DFT results

| Formula | Space group | Case | Functional | Donor ionisation energy E_C − E_D calculated with HSE06 [eV] | HSE06 trap depth of the deepest defect level, relative to the nearest band edge [eV] |
|---|---|---|---|---|---|
| CuTe2Br | P21/c | interstitial H | the study of a defect in HSE06 (on r²SCAN+rVV10's structures) | 0.38 | 0.38 |